First-principles data

We ran transition-state theory on optB88-vdW//r2SCAN+rVV10 on the reaction MoOCl4 → MoOCl3* + Cl* at a full inhibitor layer of bis(dimethylamino)dimethylsilane (bound by SiMe2(NMe2)2 → SiC4H12N* + C2H6N*; 1.1 per nm²) on clean TiN(100) surface (1.78 nm² cell, gas at 10 Pa) (remark: not checked against measurements; the product can fall back, so it assumes a further step that takes 1 s; with estimated vibrations) and found that its log10 of the net rate per site in s⁻¹ at 250 °C, for this reaction in the absence of competing ones is -7.7, its log10 of the net rate per site in s⁻¹ at 400 °C, for this reaction in the absence of competing ones is -5.9 and its log10 of the net rate per site in s⁻¹ at 550 °C, for this reaction in the absence of competing ones is -4.7.
We ran transition-state theory on optB88-vdW//r2SCAN+rVV10 on the reaction [C5H4N]* + Hf(NEtMe)4 → NEtMe* + [C5H4N]Hf(NEtMe)3* (Hf(NEtMe)4 = tetrakis(ethylmethylamido)hafnium) at a full inhibitor layer of pyridine (bound by pyridine → C5H4N* + ½ H2; 4.7 per nm²) on clean W(110) (1.48 nm² cell, gas at 10 Pa) (remark: not checked against measurements; a structure isn't fully relaxed; from a constrained structure, not a true saddle; the final products' energy is unknown; with estimated vibrations) and found that its log10 of the net rate per site in s⁻¹ at 150 °C, for this reaction in the absence of competing ones is -76.8, its log10 of the net rate per site in s⁻¹ at 250 °C, for this reaction in the absence of competing ones is -63.6 and its log10 of the net rate per site in s⁻¹ at 350 °C, for this reaction in the absence of competing ones is -54.5.
We ran transition-state theory on rev-vdW-DF2//r2SCAN+rVV10 on the reaction O-[C3H9Si]* + MoOF4 → O-MoOF3* + [C3H9Si]F at a full inhibitor layer of (dimethylamino)trimethylsilane (bound by SiMe3(NMe2) + H* → SiC3H9* + C2H7N; 2.8 per nm²) on amorphous SiO2 with 4.1 OH per nm² (1.45 nm² cell, gas at 10 Pa) (remark: not checked against measurements; an unconfirmed saddle; one patch of a glass that a learned potential made; the separated products may be too high; the slab has a lower form; with estimated vibrations) and found that its log10 of the net rate per site in s⁻¹ at 250 °C, for this reaction in the absence of competing ones is -9.7, its log10 of the net rate per site in s⁻¹ at 400 °C, for this reaction in the absence of competing ones is -7.7 and its log10 of the net rate per site in s⁻¹ at 550 °C, for this reaction in the absence of competing ones is -6.4.
When the reaction O-H* + MoCl5 → O-MoCl4* + HCl at a full inhibitor layer of butanoic acid (bound by nPrCOOH + OH* → C4H7O2* + H2O; 4.5 per nm²) on amorphous Al2O3 surface with an OH density of 7.2 nm⁻² (1.11 nm² cell, gas at 10 Pa) is calculated with transition-state theory on rev-vdW-DF2//r2SCAN+rVV10 (remark: not checked against measurements; from a constrained structure, not a true saddle; one patch of a glass that a learned potential made; the final products' energy is unknown; the slab has a lower form; with estimated vibrations), the log10 of the net rate per site in s⁻¹ at 250 °C, for this reaction in the absence of competing ones is -36.5, the log10 of the net rate per site in s⁻¹ at 400 °C, for this reaction in the absence of competing ones is -28.9 and the log10 of the net rate per site in s⁻¹ at 550 °C, for this reaction in the absence of competing ones is -24.1.
When the reaction Ru(tmm)(CO)3 → Ru(tmm)(CO)2* + CO* (Ru(tmm)(CO)3 = tricarbonyl(trimethylenemethane)ruthenium) at a full inhibitor layer of bis(dimethylamino)dimethylsilane (bound by SiMe2(NMe2)2 → SiC6H17N2* + ½ H2; 1.9 per nm²) on clean Ru(0001) (1.57 nm² cell, gas at 10 Pa) is calculated with transition-state theory on r2SCAN+rVV10 (remark: not checked against measurements; from a constrained structure, not a true saddle; the inhibitors move aside, over an unknown barrier; the top may be a constrained point on the way into the layer; with estimated vibrations), the log10 of the net rate per site in s⁻¹ at 150 °C, for this reaction in the absence of competing ones is -11.2, the log10 of the net rate per site in s⁻¹ at 250 °C, for this reaction in the absence of competing ones is -9.4 and the log10 of the net rate per site in s⁻¹ at 350 °C, for this reaction in the absence of competing ones is -8.1.
When the reaction [C4H9S]* + Ru(tmm)(CO)3 → [C4H9S]Ru(tmm)(CO)2* + CO (Ru(tmm)(CO)3 = tricarbonyl(trimethylenemethane)ruthenium) at a full inhibitor layer of butanethiol (bound by BuSH + OH* → C4H9S* + H2O; 3.3 per nm²) on amorphous HfO2 surface with an OH density of 6.7 nm⁻² (1.19 nm² cell, gas at 10 Pa) is calculated with transition-state theory on optB88-vdW//r2SCAN+rVV10 (remark: not checked against measurements; an unconfirmed saddle; one patch of a glass that a learned potential made; with estimated vibrations), the log10 of the net rate per site in s⁻¹ at 150 °C, for this reaction in the absence of competing ones is -9.7, the log10 of the net rate per site in s⁻¹ at 250 °C, for this reaction in the absence of competing ones is -7.8 and the log10 of the net rate per site in s⁻¹ at 350 °C, for this reaction in the absence of competing ones is -6.5.
When the reaction MoCl5 → MoCl4* + Cl* at a full inhibitor layer of 3-hexyne (bound by hexyne → C6H9* + ½ H2; 2.7 per nm²), less one molecule per cell, on clean Cu(111) (1.48 nm² cell, gas at 10 Pa) is calculated with transition-state theory on optB88-vdW//r2SCAN+rVV10 (remark: not checked against measurements; an unconfirmed saddle; the inhibitors move aside, over an unknown barrier; the product can fall back, so it assumes a further step that takes 1 s; with estimated vibrations), the log10 of the net rate per site in s⁻¹ at 250 °C, for this reaction in the absence of competing ones is -1.4, the log10 of the net rate per site in s⁻¹ at 400 °C, for this reaction in the absence of competing ones is -1.0 and the log10 of the net rate per site in s⁻¹ at 550 °C, for this reaction in the absence of competing ones is -0.7.
When the reaction MoCl5 → MoCl5* (between the inhibitors) at a full inhibitor layer of butanethiol (bound by BuSH → C4H9S* + ½ H2; 5.9 per nm²) on clean Mo(110) (1.54 nm² cell, gas at 10 Pa) is calculated with transition-state theory on optB88-vdW//r2SCAN+rVV10 (remark: not checked against measurements; each molecule is taken to wait as the bound ion; from a constrained structure, not a true saddle; its electronic state is in doubt; the adsorbed precursor is ionized, so this holds only at about one per cell; the inhibitors move aside, over an unknown barrier; the top may be a constrained point on the way into the layer; with estimated vibrations), the log10 of the net rate per site in s⁻¹ at 250 °C, for this reaction in the absence of competing ones is -17.5, the log10 of the net rate per site in s⁻¹ at 400 °C, for this reaction in the absence of competing ones is -13.2 and the log10 of the net rate per site in s⁻¹ at 550 °C, for this reaction in the absence of competing ones is -10.9.
When the reaction [C5H7O2]* + HfCp2Cl2 → Cl* + [C5H7O2]Hf(C5H5)2Cl (HfCp2Cl2 = dichlorobis(cyclopentadienyl)hafnium) at a full inhibitor layer of acetylacetone (enol) (bound by Hacac + NH2* → C5H7O2* + NH3; 3.4 per nm²) on amorphous Si3N4 with 4.3 NH2 and 4.3 NH per nm² (1.16 nm² cell, gas at 10 Pa) is calculated with transition-state theory on r2SCAN+rVV10 (remark: not checked against measurements; from a constrained structure, not a true saddle; its edge-sharing tetrahedra may be unusually reactive; one patch of a glass that a learned potential made; the final products' energy is unknown; the slab has a lower form; with estimated vibrations), the log10 of the net rate per site in s⁻¹ at 150 °C, for this reaction in the absence of competing ones is -62.9, the log10 of the net rate per site in s⁻¹ at 250 °C, for this reaction in the absence of competing ones is -51.3 and the log10 of the net rate per site in s⁻¹ at 350 °C, for this reaction in the absence of competing ones is -43.5.